optB88-vdW run on MnPt2Zn8 (Immm), (010) surface, 10.5 Å film (remark: not the ground state) finished: net magnetization = 0.31 Bohr magnetons per atom
HSEsol run on rhombohedral Po3Bi2 (R-3m), freestanding sheet, 3 layers finished: ionization energy = 5.00 eV
HSE run on CdGa2Se2Te2 (C2) finished: calculated maximum gap around the Fermi energy = 1.968 eV, calculated ε(lowest unoccupied) − ε(highest occupied) = 1.968 eV
r²SCAN run on orthorhombic Ir6CoGa5 (Immm), neutral Va(Ir) (8-fold site), 24-atom cell, from the pure elements (remark: doubtful: it includes the strain energy of another functional's geometry) finished: formation energy E_f = 0.56 eV
HSE run on CaCo4Sn6 (I-42m), (001) surface, 4.6 Å film finished: calculated band gap = 0.00 eV
HSE run on monoclinic ordered Ga0.8Al0.2As0.4Sb0.6 (Cm), Si(Sb) (site 3 of 3), 1 in 9 finished: calculated maximum gap around the Fermi energy = 1.013 eV, calculated ε(lowest unoccupied) − ε(highest occupied) = 0.000 eV
LDA run on orthorhombic ordered Na0.5Li0.5YF4 (Cmcm), neutral Li(i), 24-atom cell finished: net magnetic moment of the simulation cell (spin only) = 1 μ_B, highest spin magnetic moment among all atomic sites = 0.304 μ_B
HSE run on orthorhombic NaTl3Br4 (Cmmm), neutral Va(Na), 32-atom cell (remark: doubtful: the k-mesh, or the interpolation on it, may be too coarse) finished: calculated maximum gap around the Fermi energy = 2.748 eV